DFT results

[ωB97M-V/C-PCM//B3LYP-D4] aqueous Si-Si bond cleavage of SiH-Si by HF2⁻ plus NH4⁺, ten-atom silicon cage capped with H, corner site, as on the (111) face (cluster model), with 3 extra water molecules treated explicitly, 1 mol L⁻¹ preassembled etchant, via an associative pathway (remark: this method missed its lab check; no saddle was found, so a constrained structure stands in for it): Gibbs energy change from the separated reactants to transition state 2 (Si–Si bond scission) at 25 °C = 122.8 kJ/mol
[r²SCAN+rVV10] single vanadium atom on the (110) face of rhodium (remark: this method missed its lab check on barriers; the adatom is metastable, as it's lower once it enters or rearranges the surface; functionals disagree on its spin; the slab's magnetism may be an artefact): minimum activation energy for surface diffusion by hopping = 0.110 eV, surface migration energy by the hopping mechanism, second easiest direction = 1.219 eV, activation energy for adatom exchange with a surface atom = 0.190 eV
[LAK ΔSCF on r²SCAN geometries] O-enriched TiN(001)/monoclinic HfO2(010)/TiN(001) heterostructure (O excess of 3.7 nm⁻²), O atom (bonded to 2 Hf at 1.97 to 2.12 Å and 1 La at 2.25 Å; bonded to the added La; 4.4 Å into the monoclinic HfO2(010) from the electrode's outer plane) at La on Hf's site (2.8 Å into the monoclinic HfO2(010) from the electrode's outer plane) in a stack (remark: atoms' shifts narrowly missed their lab check; one small model of the interface; the oxide's binding energies are probably too high): O 1s XPS peak position in binding energy (EF = 0, calibrated to one measured peak) = 530.06 eV
[LAK on r²SCAN geometries] amorphous phase of In-Ga-Zn-O with 3:2:1 cation stoichiometry, O atom (bonded to 1 In, 1 Ga and 1 Zn; 2.96 Å from the defect) at an O vacancy (charge 0; the missing O was bonded to 2 In, 1 Ga and 1 Zn; nearest metals Ga at 1.5 Å, In at 2.1 Å, In at 2.6 Å, Zn at 2.9 Å and Zn at 3.0 Å) (remark: such values missed their lab check; a learned potential made the glass): ¹⁷O NMR quadrupolar coupling parameter C_Q = 3.87 MHz
[DD-PBE0 on HSE06 geometries] ZrSiO4 (zirconium silicate) (No. 141), substitutional Y impurity at the Zr site paired with H at an interstitial site, charge -1, spin 1/2, about C1 symmetry, nucleus: H with 1 O at 0.98 Å and 1 Zr at 2.55 Å, part of the defect, 2.55 Å from the atom with the most spin (remark: this charge is never the stable one): ¹H Fermi contact coupling = 6.82 MHz, ¹H dipolar hyperfine coupling T (A∥ = a_iso + 2T) = 4.68 MHz, ∫(ρ↑ − ρ↓) dV over the atom's Voronoi cell = 0.019 electrons
[RPBE//r²SCAN+rVV10] NH2/NH-terminated β-Si3N4(0001) (6.0 NH2/nm², 6.0 NH/nm²), etch step (*N)2(*NH)SiBr + HF(g) + H2O(g) → (*N)2SiBrF···*NH2 + H2O(g) (HF adding across the Si-N back bond (to *NH), with H2O as the proton's relay), 1.50 nm² surface cell (remark: r2SCAN+rVV10 missed its lab check on barriers; a proton is already shared or passed in the adsorbed state): Ea (from the adsorbed state) = 1.96 eV
[TASK] Ga_Al point defect close to the interface of amorphous Al2O3 on amorphous InGaZnO4, site in the amorphous Al2O3 film, 4.9 Å off interface 2, CN = 5 (O) (remark: one site in one model; shallow levels aren't counted): most stable charge state over the full EF range of the a-InGaZnO4 bandgap = 0.00 e
[ωB97X-D3(BJ)] post-reaction complex for the gas-phase ligand metathesis InCl3 + SiH(CH3)3 → InHCl2 + SiCl(CH3)3, spin-zero state: Si–Cl separation for the bond created by the reaction = 2.14 angstrom, Mayer bond order of the Si–Cl bond formed in the reaction = 0.87
[optB86b-vdW on r²SCAN geometries] AuAl2 (Fm-3m), Al migration by the vacancy mechanism, self-diffusion, rich limits set by the pure elements or spontaneous vacancies, ignoring other compounds (remark: the same calculation in r2SCAN missed its lab check; diffusion in real samples may be far faster): activation energy of diffusion with equilibrium vacancies, Au-rich = 1.97 eV, activation energy of diffusion with equilibrium vacancies, Al-rich = 2.63 eV
[PBEsol on HSE06 geometries] wurtzite gallium nitride, substitutional S impurity at the N site paired with a Ga vacancy defect, charge 0, spin 1, about C1 symmetry, nucleus: S with 3 Ga at 2.25 to 2.29 Å, part of the defect, 3.07 Å from the atom with the most spin: CQ(³³S) = 6.23 MHz, ∫(ρ↑ − ρ↓) dV over the atom's Voronoi cell = 0.050 electrons
[HISS] HfZrO4 (HZO) (No. 7), substitutional C impurity at the O site, on the O sublattice with 2 Hf and 2 Zr neighbours, average bond length 2.19 Å, total magnetization 1 μB for q = -1 and 0 μB for q = -2 (remark: one charge is never the lowest (negative U); such values missed their lab check): vertical luminescence energy for conduction-band electron capture, initial defect charge -1 = 1.74 eV, vertical defect-to-conduction-band transition energy, initial charge -2 = 3.95 eV
[ωB97X-D3(BJ)] the transition state of the gas-phase protolysis W(CH3)4(NH2)2 + NH3 → W(CH3)3(NH2)3 + CH4, singlet path: length of the breaking W–C bond = 2.50 angstrom, Mayer bond order of the scissile tungsten–carbon bond = 0.53, length of the breaking H–N bond = 1.34 angstrom, Mayer bond order of the scissile hydrogen–nitrogen bond = 0.37, forming W–N bond length = 2.19 angstrom, Mayer's bond order for the nascent tungsten-nitrogen bond = 0.70
[HSE06 on r²SCAN geometries] reduced-density amorphous InGaZnO4 (ρ = 5.53 g cm⁻³), Zn atom (bonded to 4 O; 3.24 Å from the defect) at an O vacancy with one H 3.2 Å away (charge -1; as H on metal; the missing O was bonded to 3 In and 1 Ga; the metals nearest to the vacant site are Zn at 1.4 Å, In at 1.8 Å, In at 2.3 Å, Ga at 3.0 Å and Ga at 3.5 Å) (remark: such values missed their lab check; a learned potential made the glass; metals trap two of the electrons, and in HSE06 such forms are almost never as stable as charge +1; includes a lasting rearrangement of the glass): zinc-67 quadrupolar coupling C_Q = -23.0 MHz
[r²SCAN+rVV10] a single Si adatom on V(110) (remark: this method missed its lab check on barriers; the slab's magnetism may be an artefact): minimum activation energy for surface diffusion by hopping = 0.370 eV
[PBEsol on r²SCAN geometries] MoSi2 (I4/mmm), Sb on Si's site, rich limits set by the pure elements or spontaneous vacancies, ignoring other compounds (remark: not checked against measurements; may not be converged with the cell's size): defect formation energy of dissolved Sb, Mo-rich chemical potentials, bulk Sb reference = 1.32 eV, defect formation energy of dissolved Sb, Si-rich chemical potentials, bulk Sb reference = 2.23 eV
[HSE06 on r²SCAN geometries] GaAs (gallium arsenide) (No. 216), Au on Ga's site at the Ga core of the perfect 60° dislocation, Burgers vector 1/2⟨110⟩, line along ⟨110⟩, glide plane (111), core structure: glide set, with a 5/7 ring and a single period, one defect per 16.0 Å of line (remark: not checked against measurements; includes the potential of a charged line, which depends on the cell): (0/-2) transition level above the bulk valence band maximum for the defect at the dislocation core = 0.63 eV
[HSE06] B4 zinc oxide, substitutional Li impurity at the Zn site paired with a substitutional S impurity at the O site, charge 0, spin 1/2, about Cs symmetry, nucleus: Zn with 3 O at 1.93 to 1.95 Å and 1 S at 2.30 Å, 2.3 Å from the atom with the most spin (remark: this charge is never the stable one; the isotropic part lacks core polarization): isotropic hyperfine coupling constant of ⁶⁷Zn = -14.4 MHz, Zn-67 anisotropic HFCC A_dip (A∥ = A_iso + 2A_dip) = 2.19 MHz
[HSE06-D3(BJ)//r²SCAN+rVV10] surface-fluorinated monoclinic HfO2(-111) (F coverage: 18.3 atoms/nm²), ligand transfer F* + AlCl2(CH3) → Cl* + AlFCl(CH3), which hands Cl to a top Hf atom (originally bonded to 5 F and 3 O), 1.31 nm² surface cell (remark: not checked against measurements; other bonds change too; the starting site has a lower form; the surface is metastable, as it has a lower form): energy of the separated products relative to the most strongly bound state found = 2.16 eV
[r2SCAN] perfect crystal of hcp Ru, minimal cell that admits no slip, under tension along the (10-11) plane normal at 0 K, no transverse strain or shear, positive stress means tension: normal stress under 0% tensile strain = -0.1 GPa, normal stress under 3% tensile strain = 16.1 GPa, normal stress under 6% tensile strain = 28.4 GPa, normal stress under 9% tensile strain = 37.0 GPa, normal stress under 12% tensile strain = 42.9 GPa, normal stress under 15% tensile strain = 46.3 GPa
[r²SCAN+rVV10] SiO2(101) (α-cristobalite, 4.9 single silanols/nm²), band of the O-H stretch of hydrogen-bonded OH bonded to Si (one mode per cell) at the reacting site after the step O-H* + Hf(MeCp)2Me(OMe) → O-Hf(MeCp)2Me* + MeOH, cell area 1.6 nm² (remark: such values missed their lab check in r2SCAN+rVV10; the product may have lower forms; rough for a hydrogen-bonded group): anharmonic wavenumber estimated from a Morse potential = 3370 1/cm
[HSE06] 4H-silicon carbide (No. 186), substitutional Mg impurity at the Si site paired with a substitutional Sc impurity at the Si site, lowest formation energy configuration for each q (remark: the spin is unsure; its two charges lie on unlike sites or axes; not checked against measurements): donor level (1+/0) above Ev = 0.16 eV, pressure coefficient of the energy separation from the VBM up to the (+1/0) level = 1 meV/GPa, pressure coefficient of EC − ε(+1/0) = 2 meV/GPa
[r²SCAN-D4//ωB97X-D3(BJ)] gas-phase oxidative addition MoHCp(CO)2 + H2O → MoH2Cp(OH)(CO)2 (remark: the same calculation in ωB97M-V missed its lab check on activation energies): H(TS) − H(separated reactants) at 298 K on the singlet (S = 0) surface = 8.8 kJ/mol
[HSE06] C_Hf point defect close to the interface of amorphous HfO2 on amorphous SiO2, site in the amorphous SiO2 film, 0.1 Å off interface 2, CN = 7 (O) (remark: one site in one model; includes a wider rearrangement of the stack; not converged with the cell's size; this method missed its lab check; includes rebonding): ΔQ between the relaxed geometries of charge states 0 and -2 = 25.0 amu^½ Å
[HSE06-D3(BJ) on r²SCAN+rVV10 geometries] bilayer of GaSe-type GaInSe2 (Se-In-Ga-Se from the bottom) on ZrSe2 sliding from AbC AbbA to AbC BccB stacking, stacking sequence read from the bottom up, capital letters denote anions, lattice-matched by strain (remark: not checked against measurements): change in the electrostatic potential step (top vacuum minus bottom vacuum) = -34.3 mV, half the magnitude of the change in 2D out-of-plane polarization on switching = 0.152 pC/m